[r2SCAN+rVV10] EuGe2Na4Te6 (space group C2): distance to the convex hull = 0.0 meV per atom, atomisation energy per atom = 3.22 eV/atom, density ρ = 4.72 g cm⁻³, heat of formation with spin-orbit effects included = -0.899 eV/atom
[r2SCAN+U] IrNiO6Sr2 (space group P1): Vzz at the Ni nucleus = -0.55 ×10²¹ V/m², Ni quadrupolar asymmetry parameter ηQ = 0.41, size of the Ni NMR quadrupolar coupling CQ = 2.17 MHz, frequency of the uppermost Ni NQR line = 1.12 MHz
[r²SCAN] Am6S14Si2Zn (space group P3): Js = 0.84 T, P(EF) = 100 %
[r2SCAN+rVV10] CoPaSe3Tl (space group Cmcm): net magnetization = 0.17 Bohr magnetons per atom